Computed values

zirconium nickel telluride ZrNi2Te3 in #11 by r²SCAN+D3(BJ) -> average distance from Zr to its 10 nearest neighbors 2.886 angstrom
Ga2Hf3Ni4Sb2Zr in #5 by HSE06 -> average distance from Zr to its 10 nearest neighbors 2.823 angstrom, average distance from Hf to its 10 nearest neighbors 2.816 angstrom
hafnium zirconium iridium germanide HfZrIr6Ge8 in #8 by r2SCAN -> average distance from Zr to its 10 nearest neighbors 2.828 angstrom, average distance from Hf to its 10 nearest neighbors 2.811 angstrom
HfIn4Pd8Sb4Ti6Zr in #5 by HSE06 -> average distance from Zr to its 10 nearest neighbors 2.952 angstrom, average distance from Hf to its 10 nearest neighbors 2.947 angstrom